Crystal; Space group; System; Method; Electronic DOS in a window of about ±0.4 eV centered on the Fermi energy [states/eV per atom]
BiPt5Si; P4/mmm; neutral V_Pt defect (11-fold site), supercell of 28 atoms; r2SCAN+SOC; 0.417